r2SCAN predicts that an O atom (bonded to 3 In; 3.98 Å from the defect) at interstitial H (charge -1; as H on metal; nearest metals Ga at 1.6 Å, In at 2.7 Å, Ga at 2.7 Å, Ga at 2.9 Å and Zn at 2.9 Å) in InGaZnO4 (amorphous, low density, 5.24 g/cm³) (remark: not checked against measurements; a learned potential made the glass; usually not the lowest form at this charge; without the cell's charged background, about 0.2 eV higher per unit of positive charge; with the core hole its sign may differ) has an initial-state O 1s binding-energy shift (relative to its element's mean in the defect-free film) of -0.46 eV and an initial-state O 1s binding-energy shift (relative to the same atom without the defect) of -0.14 eV.

r2SCAN predicts that an O atom (bonded to 2 In and 1 Ga; 2.83 Å from the defect) at an O vacancy holding two H (charge 0; as two H on metals; the missing O was bonded to 3 In; nearest metals In at 2.0 Å, In at 2.2 Å, In at 2.3 Å, Ga at 3.0 Å and Zn at 3.1 Å) in a-In–Ga–Zn–O with cation ratio In:Ga:Zn = 4:2:3 (remark: not checked against measurements; a learned potential made the glass; with the core hole its sign may differ) has an initial-state O 1s binding-energy shift (relative to its element's mean in the defect-free film) of -0.27 eV and an initial-state O 1s binding-energy shift (relative to the same atom without the defect) of 0.10 eV.

r2SCAN gives an O atom (neighbours Ga at 1.87 Å (which has 4 O), Ga at 2.05 Å (5 O), In at 2.10 Å (5 O)) in amorphous InGaO_x (In/Ga = 3/1) (defect-free, quenched sample 2) (remark: not checked against measurements; a learned potential made the glass) an initial-state O 1s binding-energy shift (relative to its element's mean in the defect-free film) of 0.07 eV.

r2SCAN predicts that an O atom (bonded to 1 Ga and 3 Zn; 2.61 Å from the defect) at an O vacancy holding one H (charge -1; as H on metal; the missing O was bonded to 2 Ga and 1 Zn; nearest metals Zn at 1.6 Å, Ga at 1.8 Å, Zn at 3.0 Å, Ga at 3.2 Å and Zn at 3.3 Å) in amorphous Ga-Zn oxide (Ga:Zn = 1:2) (remark: not checked against measurements; a learned potential made the glass; metals trap two of the electrons, and in HSE06 such forms are almost never as stable as charge +1; without the cell's charged background, about 0.2 eV higher per unit of positive charge; with the core hole its sign may differ) has an initial-state O 1s binding-energy shift (relative to its element's mean in the defect-free film) of 0.06 eV and an initial-state O 1s binding-energy shift (relative to the same atom without the defect) of -0.61 eV.